1. the gas-phase dissociative electron attachment e⁻ + InBr3(NCMe) → InBr3⁻ + MeCN, NCMe: acetonitrile: B2GP-PLYP-D3(BJ)//ωB97X-D3(BJ) (remark: not checked against measurements) thermochemical threshold energy at 0 K -1.52 eV